Simulation summary

CePt (Cmcm); B3LYP (remark: in its own antiferromagnetic order); total magnetic moment per atom: 0.00 μB/atom
rock salt EuO; r2SCAN+rVV10; total magnetic moment per atom: 3.48 μB/atom [expt.: saturation moment per atom 3.5 μB (cubic)]